DFT results

With PBEsol, we obtain for the (111) face of α-germanium (d_slab = 16.4 Å, hydrogen termination) a valence band maximum below the vacuum level of 4.35 eV.
With r²SCAN+rVV10, we obtain for the (11-20) face of caesium hexafluorobismuthate (space group R-3, #148) (thickness t = 8.2 Å) a valence band maximum below the vacuum level of 10.13 eV.
With PBEsol, we obtain for the (001) face of rutile-type manganous fluoride (thickness t = 6.6 Å) (remark: not the ground state) a valence band maximum below the vacuum level of 4.64 eV.
Calculations on a sheet of ordered Sc2Se0.5Te2.5 with HSEsol yield a valence band maximum below the vacuum level of 5.75 eV.
With PBE0@PBE, we obtain for the (11-20) face of lanthanum yttriate (space group P3m1, #156) (thickness t = 7.6 Å) a valence band maximum below the vacuum level of 5.75 eV.
With SCAN, we obtain for the (11-20) surface of InAlAsSb (space group R3m) (8.8 Å film) a valence band maximum below the vacuum level of 5.13 eV.
With PBEsol, we obtain for the (10-10) face of Cu2GaInO4 (space group P-3m1, #164) (thickness t = 13.6 Å) a valence band maximum below the vacuum level of 5.05 eV.
Calculations on a sheet of Mo4S3SeTe4 with PBEsol (remark: doubtful) yield a valence band maximum below the vacuum level of 5.82 eV.
Calculations on a sheet of BN (space group P-6m2) (2 layers) with rSCAN (remark: doubtful) yield a valence band maximum below the vacuum level of 6.14 eV.
Calculations on a sheet of Sb2Se2Te (space group R-3m, #166) (1L) with PBE+D3(BJ) yield a valence band maximum below the vacuum level of 5.42 eV.
Calculations on the (11-20) face of Al2MgSi2 (space group P-3m1, #164) (thickness t = 4.1 Å) with PBEsol yield a valence band maximum below the vacuum level of 4.54 eV.
With PBEsol+D3, we obtain for the (101) face of ordered Ba0.5Sr0.5Cl2 (space group P4/mmm, #123) (thickness t = 8.2 Å) a valence band maximum below the vacuum level of 6.90 eV.
With PBE+D3(BJ), we obtain for a sheet of BrIMg (space group P3m1, #156) (1L) (remark: doubtful) a valence band maximum below the vacuum level of 6.17 eV.
With PBE+D3, we obtain for the (10-10) face of lonsdaleite-type elemental tin (d_slab = 11.9 Å, hydrogen termination) a valence band maximum below the vacuum level of 4.42 eV.
With PBE, we obtain for the (001) face of Al4GeO8 (space group C2/m, #12) (thickness t = 22.8 Å) a valence band maximum below the vacuum level of 6.58 eV.
With HSE06, we obtain for a sheet of tungsten(IV) sulfide a valence band maximum below the vacuum level of 6.16 eV.